Simulation summary

According to GGA-PBEsol, the band of the rock of CH3 bonded to N (mixed with the antisymmetric deformation of CH3 bonded to N; N-C stretch of CH3 bonded to N; the highest in wavenumber of 3 such; one mode per cell) at the reacting site after the step O-Hf(C5H5)(NMe2)2* → O-HfH(C5H5)(NMe2)* + MeN=CH2 (earlier: HfCp(NMe2)3 binds at O-H and loses NMe2 as HNMe2) on Q³ α-cristobalite SiO₂(101) surface (4.9 SiOH nm⁻²) (cell area 1.6 nm²) (remark: such values missed their lab check in r2SCAN+rVV10; the product may have lower forms) has a harmonic wavenumber of 1251 cm-1.